{"compound": "Ir4S3OCl4", "space_group": "P3m1", "method": "HSE06+D3", "remark": "doubtful: the cell and its end members may not have kept one structure", "IrSCl–IrOCl mixing energy (P3m1 endmembers as reference) [meV atom⁻¹]": 5.663}
{"compound": "Ir4SO3Cl4", "space_group": "P3m1", "method": "rVV10", "remark": "doubtful: the cell and its end members may not have kept one structure", "IrSCl–IrOCl mixing energy (P3m1 endmembers as reference) [meV atom⁻¹]": 13.77}